{"compound": "wz-AlN:Ca,Hf with 12.5% Ca and 12.5% Hf as percentages of all cation sites", "system": "zero external stress, random alloy modelled by one Al36Ca6Hf6N48 SQS, no domain walls", "method": "PBEsol", "remark": "not checked against measurements", "elastic stiffness coefficient c11 (Voigt notation) [GPa]": 283, "elastic stiffness coefficient c12 (Voigt notation) [GPa]": 135, "elastic stiffness coefficient c13 (Voigt notation) [GPa]": 116, "elastic stiffness coefficient c33 (Voigt notation) [GPa]": 222, "elastic stiffness coefficient c44 (Voigt notation) [GPa]": 87}
{"compound": "hydroxyl-covered (0001) face of alpha-Al2O3 bearing 15.3 bridged OH groups per square nanometre", "system": "C atom (bonded to 2 H, C and Ga; one of 3 alike) of intact adsorbed GaEt3, adsorbate coverage of 0.73 per nm²", "method": "r2SCAN ΔSCF on r2SCAN+rVV10 geometries", "remark": "not checked against measurements", "core-level C 1s binding-energy shift (relative to C bonded to 2 H, C and Ga in gaseous GaEt3) [eV]": -1.57, "initial-state part of the C 1s shift (relative to C bonded to 2 H, C and Ga in gaseous GaEt3) [eV]": -0.71, "final-state (screening) part of the C 1s shift (relative to C bonded to 2 H, C and Ga in gaseous GaEt3) [eV]": -0.86}
{"compound": "amorphous InGaZnO4", "system": "O atom (bonded to 2 In, 1 Ga and 1 Zn; 3.27 Å from the defect) at an O vacancy (charge 0; the missing O was bonded to 1 Ga and 3 Zn; nearest metals Zn at 1.7 Å, Zn at 1.8 Å, Ga at 1.8 Å, Zn at 2.6 Å and In at 3.4 Å)", "method": "r²SCAN", "remark": "not checked against measurements; a learned potential made the glass; with the core hole its sign may differ", "initial-state O 1s core-level binding energy shift relative to the O average in the defect-free film [eV]": 0.58, "O 1s binding energy shift in the initial-state approximation, relative to the same atom without the defect [eV]": 0.07}
{"compound": "SiO2(101) (α-cristobalite, 4.9 single silanols/nm²)", "system": "band of the O-H stretch of OH bonded to Hf (the 2nd highest in wavenumber of 3 such; one mode per cell) at the reacting site before the step Hf-O-H* + HfCl4 → Hf-O-HfCl3* + HCl (earlier: HfCl4 binds at O-H and loses Cl as HCl, then H2O replaces the grafted group's Cl with OH, releasing HCl (three times)), lateral cell size 1.6 nm²", "method": "r2SCAN+rVV10", "average length of the bonds undergoing the stretching vibration [Å]": 0.959, "Cartesian spring constant between the bonded atoms along the internuclear axis [eV/Å²]": 51.2}
{"compound": "a single Cu adatom on Cu(100) with Pb in a quarter of its top layer", "method": "RPBE", "remark": "the same calculation in r2SCAN+rVV10 missed its lab check on metal adatoms; the adatom is metastable, as it's lower once it enters or rearranges the surface; the added element's arrangement is assumed", "E_ads (vs. isolated atom, negative = bound) [eV]": -2.164}
{"compound": "hydrogen interstitial (H_i) in a-In-Ga-Zn-O with In:Ga:Zn = 4:2:3", "system": "site-averaged (6 sites), 2 In around each site", "method": "HSE06", "remark": "a learned potential made the glass; probably too shallow; leaves out levels buried in the valence band", "occupied KS level of H measured from the conduction-band minimum, q = -1 [eV]": -1.80}
{"compound": "amorphous multicomponent oxide with In, Ga and Zn cations in a mole ratio of 2:1:3", "system": "hydroxyl's H at interstitial H (charge +1)", "method": "LAK on r2SCAN geometries", "remark": "such values missed their lab check, which had only other elements; a learned potential made the glass; some sites include a lasting rearrangement of the glass", "average absolute value of C_Q(²H) across 8 sites [MHz]": 0.213, "²H C_Q magnitude (min. of 8 sites) [MHz]": 0.142, "largest absolute ²H quadrupole coupling constant C_Q among 8 sites [MHz]": 0.281, "1σ scatter of absolute ²H C_Q values over 8 sites [MHz]": 0.053}
{"compound": "clean (100)-oriented tungsten surface", "system": "one impact of a neutral 25 eV He atom, normally incident, aimed 0.81 Å from a top-layer W atom and 1.67 Å from one 1.5 Å deep, substrate temperature 0 K, depths relative to the highest substrate atom, negative above it", "method": "r2SCAN molecular dynamics", "remark": "one trajectory, not a mean", "potential energy gained by the system at time 12.5 fs [eV]": 3.56, "potential energy gained by the system at time 14.6 fs [eV]": 5.34, "potential energy gained by the system at time 22.4 fs [eV]": 11.74, "potential energy gained by the system at time 27.5 fs [eV]": 21.65, "potential energy gained by the system at time 30.2 fs [eV]": 11.78, "potential energy gained by the system at time 41.2 fs [eV]": 2.04}
{"compound": "SiH3 adsorbed on bare Si(100), with buckled dimers (p(2×2))", "system": "coverage 0.85 per nm², intact", "method": "r2SCAN+rVV10", "remark": "at best metastable, as a reacted form is lower in r2SCAN+rVV10", "minimum Si_ads–Si_surf bond length [Å]": 2.33, "largest change in Si-H bond length on adsorption [Å]": 0.007}
{"compound": "Y-O bond breaking by H2O2(aq), without O-O scission, in Y2O3 modeled as an Y(OH)F(H2O)-OY(OH)2(H2O) cluster", "system": "3 additional explicit water molecules, 1 M etchant, pathway in which the metal first binds the incoming group", "method": "ωB97M-V/SMD//B3LYP-D4", "remark": "this method missed its lab check; the metal has fewer neighbors than in many solids, so may react far more easily than its film; the metal may hold too few waters; ωB97M-V's barriers on metals are below measured ones; forms with a further bridge, which can be much lower, were left out", "gas-phase electronic contribution to the activation free energy at 25 °C [kJ/mol]": 48.2, "solvation part of ΔG_act (continuum model, T = 25 °C) [kJ/mol]": -3.2, "vibrational zero-point term in the activation Gibbs energy at T = 25 °C [kJ/mol]": -4.8, "ΔH‡_thermal (25 °C, excl. ZPE) [kJ/mol]": -2.4, "entropy correction (-TΔS) to the Gibbs activation energy at 25 °C [kJ/mol]": 4.2}
{"compound": "crystalline InGaZnO4 (R3m) at a substitutional Ta doping level of 3.1×10²¹/cm³ (Ga-site fraction 25%)", "system": "crystalline, Ga and Zn in distinct layers, ordered neutral dopants, lattice constants fixed at pristine r2SCAN values, SOC neglected", "method": "r²SCAN", "remark": "not checked against measurements; dopant states pin the Fermi level, so the carrier count is an estimate", "mean energy of the lowest majority-spin Ta d level in the conduction band (above the valence band edge) [eV]": 4.13, "bottom of the lowest majority-spin Ta d level in the conduction band (above the valence band edge) [eV]": 3.89, "top of the lowest majority-spin Ta d level in the conduction band (above the valence band edge) [eV]": 4.28, "occupancy of the lowest majority-spin Ta d resonance in the conduction band [%]": 45, "share on Ta of the lowest majority-spin Ta d level in the conduction band [%]": 65}
{"compound": "Cl on O's site in amorphous In-Ga-Zn oxide (In:Ga:Zn = 2:1:1)", "system": "at an O site originally bonded to In at 2.02 Å, In at 2.06 Å, In at 2.12 Å", "method": "r²SCAN", "remark": "a learned potential made the glass; not checked against measurements; one site in one model", "O vacancy filling energy relative to ½Cl2 (q = 0 empty, q = +1 filled, E_F at the CBM, negative if exothermic) [eV]": -1.05, "O vacancy filling energy relative to ½Cl2 (q = +2 empty, q = +1 filled, E_F at the CBM, negative if exothermic) [eV]": -1.24}
{"compound": "reaction AlH2(dmap)* → AlH2* + dmap* on Al-terminated θ-CuAl2(001)", "system": "dmap: 1-dimethylamino-2-propoxide", "method": "harmonic transition-state theory on r2SCAN+rVV10//rev-vdW-DF2", "remark": "the same calculation in rev-vdW-DF2 missed its lab check on barriers; DFT didn't follow the whole path", "log10 k_f(200 °C) in s⁻¹": -3.2, "log10 k_f(300 °C) in s⁻¹": -0.3, "log10 k_f(400 °C) in s⁻¹": 1.7, "lg(k_rev/s⁻¹) at 300 °C, site-normalised, unit coverages": 1.0, "common logarithm of the reaction probability per molecule striking the surface from the gas at 300 °C": 0.0}
{"compound": "diamond(111), with one H on each top C atom", "system": "etch step (*C)3CH + H2O(g) → (*C)3C(OH) + H2(g) (H2O replacing H), 0.88 nm² cell", "method": "rev-vdW-DF2//r2SCAN+rVV10", "remark": "r2SCAN+rVV10 missed its lab check on barriers", "reaction barrier with respect to the adsorbed reactant [eV]": 3.91, "TS energy relative to separated reactants [eV]": 3.81, "reverse barrier from the adsorbed products [eV]": 3.06, "overall barrier including desorption (largest rise from any state to a later one) [eV]": 3.91}
{"compound": "the gas-phase dissociation RuOCl → RuO + Cl", "method": "PBE0-D3(BJ)//ωB97X-D3(BJ)", "remark": "not checked against measurements; a ground state's spin is unsure", "bond dissociation energy (BDE) at 0 K [eV]": 3.61}
{"compound": "Si at the Σ11 (113)[1-10] STGB in fcc Rh", "system": "1.19 at/nm² of solute", "method": "PBEsol", "remark": "the same calculation in r2SCAN missed its lab check", "most negative segregation energy among the sites, from the most stable site in bulk Rh (negative = attractive) [eV]": -0.31}
{"compound": "Mo(C6H6)2 adsorbed on bare TiN(100)", "system": "coverage 0.86 per nm², intact", "method": "r2SCAN+rVV10", "remark": "this method missed its lab check", "adsorption energy (negative if bound) [eV]": -0.91}
{"compound": "interstitial H atom in the vicinity of the a-Hf0.5Zr0.5O2/a-SiO2 interface", "system": "host a-Hf0.5Zr0.5O2, depth from interface 1: 0.1 Å, bonded neighbors: 1 O at q = +1, 1 Hf at q = -1", "method": "r²SCAN", "remark": "one site in one model; shallow levels aren't counted; includes a wider rearrangement of the stack; its depth differs with its charge", "stable charge state at the VBM of amorphous Hf0.5Zr0.5O2 [e]": 1, "thermodynamically stable charge state for E_F at the a-Hf0.5Zr0.5O2 CBM [e]": -1}
{"compound": "a free-standing (110) film of 6 cation layers cut from tetragonal (P42/nmc) Hf0.5Zr0.5O2", "system": "indexed on a 3.6 × 3.6 × 5.2 Å cell, Hf and Zr in alternate planes, in-plane lattice relaxed, with areas as cut, bare", "method": "r2SCAN+rVV10", "remark": "not checked against measurements; the k-mesh can miss a band edge", "E_vac − E_VBM averaged over both surfaces [eV]": 7.66, "mean of the top- and bottom-surface EAs [eV]": 3.71, "calculated bandgap energy (counting any surface states) [eV]": 3.95}
{"compound": "the gas-phase dissociation SnH(CF3)⁻ → SnH + CF3⁻", "method": "ωB97M-V//ωB97X-D3(BJ)", "remark": "not checked against measurements", "dissociation energy D_0 [eV]": 2.29}
{"compound": "CF on clean CoSi2(111) with a Si-Co-Si trilayer termination", "system": "molecular adsorbate, areal density 0.91 nm⁻²", "method": "rev-vdW-DF2", "remark": "at best metastable, as a reacted form is lower in r2SCAN+rVV10; a bond of the surface opens", "length of the shortest adsorbate-to-surface C-Si bond [Å]": 1.99}
{"compound": "monoclinic ZrO2", "space_group": "P21/c", "system": "Si on Zr's site next to interstitial H, charge +1, C1 symmetry, local vibrational mode: the highest of 6, mainly a stretch of O-H", "method": "r²SCAN", "remark": "rough, as the stretch pulls hard on its neighbours", "harmonic vibrational frequency [cm⁻¹]": 3266, "harmonic wavenumber with deuterium substituted for the hydrogen atom of the defect [cm⁻¹]": 2381, "harmonic vibrational frequency with ¹⁸O substituted for ¹⁶O at an O site 0.99 Å from the defect H atom [cm⁻¹]": 3255}
{"compound": "amorphous In-Ga-O with In:Ga = 2:1", "system": "In atom (neighbours O at 2.11, 2.17, 2.23, 2.26, 2.38 and 2.61 Å; H at 1.86 Å; nearest metal Ga at 3.00 Å; 1.86 Å from the defect) at an O vacancy holding one H (charge -1; as H on metal; the missing O was bonded to 2 In and 1 Ga; nearest metals In at 1.4 Å, In at 1.9 Å, Ga at 2.2 Å, In at 3.4 Å and In at 3.4 Å)", "method": "r2SCAN ΔSCF", "remark": "not checked against measurements; a learned potential made the glass; metals trap two of the electrons, and in HSE06 such forms are almost never as stable as charge +1; without the cell's charged background, about 0.2 eV higher per unit of positive charge", "In 3d core-level binding energy shift relative to the In average in the defect-free film [eV]": -0.42}
{"compound": "bare MgO(100)", "method": "HSE06+D3(BJ)//r2SCAN+rVV10", "remark": "a thin slab's edges, which may be those of its other face", "valence band maximum relative to the vacuum level [eV]": -6.11, "conduction band minimum relative to the vacuum level [eV]": -1.22}
{"compound": "gaseous [AlMe2(OiPr)]2", "system": "name: isopropoxodimethylaluminium dimer", "method": "r2SCAN-D4//ωB97X-D3(BJ)", "remark": "not checked against measurements", "VIE [eV]": 7.96, "adiabatic ionization energy (AIE) [eV]": 7.85}
{"compound": "Si3Ge:B (P-4m2, [B] = 7.5×10²⁰ cm⁻³, 2.08% of Si sites)", "system": "ordered alloy, periodic array of neutral dopants, site beside 4 Si, at the undoped r2SCAN lattice, site symmetry -42m, no spin-orbit coupling", "method": "LAK on r2SCAN geometries", "remark": "the same calculation in HSE06 missed its lab check; another form is close in energy, and other methods may prefer it", "optical (conductivity) effective mass of holes [m_0]": 0.361, "ħω_p [eV]": 1.70}
{"compound": "2-atom Ta cluster on bare NiSi(010), in the setting Pnma, whose b is the shortest axis", "system": "lowest-energy configuration found, surface reaction allowed", "method": "RPBE", "remark": "the same calculation in r2SCAN+rVV10 missed its lab check; may include a change of the surface itself; it reacts with the surface, and a lower structure may well be missing; the thin slab distorts; the surface is metastable, as it has a lower form", "energy released per atom when isolated adatoms aggregate into the cluster (positive if exothermic) [eV]": -0.02, "per-atom energy with the bulk metal as zero [eV]": 0.53, "per-atom atomisation energy of the adsorbed cluster into gas-phase atoms, leaving the clean slab [eV]": 6.95}
{"compound": "c-In2O3", "system": "germanium interstitial (Ge_{i}), in the lowest-energy configuration along its migration path", "method": "r²SCAN", "remark": "depends on the cell's size; a rival form or path lies close; not checked against measurements", "relaxation volume (charge state +4, electron reservoir at the VBM) [Å^3]": 28.9, "relaxation volume at charge +4, Fermi level at the bottom of the conduction band [Å^3]": 50.6}
{"compound": "the aqueous reaction HF + SiH(SiH3)2(SiH2OH) → SiH2F(OH) + SiH2(SiH3)2", "system": "undissociated molecules at 1 mol/L in pure water, no explicit solvent", "method": "DLPNO-CCSD(T)/CBS//B3LYP-D4 plus ωB97M-V/SMD solvation", "remark": "checked against only a few measurements; the continuum hydrates HF too weakly", "Gibbs free energy of reaction at 25 °C [kJ/mol]": -138.9}
{"compound": "monoclinic HfO2", "system": "nitrogen-titanium pair (NO–TiHf), most favourable atomic arrangement for each defect charge", "method": "HSE06", "remark": "the supercell may bias an open shell's anisotropy; not checked against measurements", "change in defect formation energy at -1.5% volumetric strain under hydrostatic deformation, charge state +2, Fermi level at the VBM [meV]": -53, "change in defect formation energy at +1.5% volumetric strain under hydrostatic deformation, charge state +2, Fermi level at the VBM [meV]": 38, "change in defect formation energy at -2% biaxial strain in the (001) plane for charge state +2, with the Fermi level at the VBM [meV]": -314, "change in defect formation energy at +2% biaxial strain in the (001) plane for charge state +2, with the Fermi level at the VBM [meV]": 134, "change in defect formation energy at -1% strain under uniaxial stress along [100], charge state +2, Fermi level at the VBM [meV]": -56, "change in defect formation energy at +1% strain under uniaxial stress along [100], charge state +2, Fermi level at the VBM [meV]": 56}
{"compound": "formation of Al(N(CH3)2)2* and N(CH3)2* from Al(N(CH3)2)3* on the NiAl(110) slab with both Al and Ni in the terminating layer", "method": "harmonic transition-state theory on optB88-vdW//rev-vdW-DF2", "remark": "the same calculation in rev-vdW-DF2 missed its lab check on barriers", "log10 k_f(200 °C) in s⁻¹": 5.8, "log10 k_f(300 °C) in s⁻¹": 7.1, "log10 k_f(400 °C) in s⁻¹": 8.0, "lg(k_rev/s⁻¹) at 300 °C, site-normalised, unit coverages": 10.6, "common logarithm of the reaction probability per molecule striking the surface from the gas at 300 °C": 0.0}
{"compound": "SiCl3CH2CHCH2* → CH2CHCH2* + SiCl3* reaction on silicon-terminated MnP-type RhSi(011) (axes b < a < c)", "method": "harmonic transition-state theory on rev-vdW-DF2", "remark": "this method missed its lab check on barriers", "log10 k_f(200 °C) in s⁻¹": 0.7, "log10 k_f(300 °C) in s⁻¹": 3.0, "log10 k_f(400 °C) in s⁻¹": 4.7, "lg(k_rev/s⁻¹) at 300 °C, site-normalised, unit coverages": -4.9, "common logarithm of the reaction probability per molecule striking the surface from the gas at 300 °C": -7.1}